Computed values

formula  symmetry  theory  harmonic average of the effective mass of holes over crystal directions [m_e]  arithmetic mean of the Voigt and Reuss shear moduli [GPa]  Hill Young's modulus EH [GPa]  elastic tensor component C11 [GPa]  elastic tensor component C12 [GPa]
AlBPSb  R3m, rhombohedral  DFT-LDA  0.261  63.45  155.2  188.6  46.47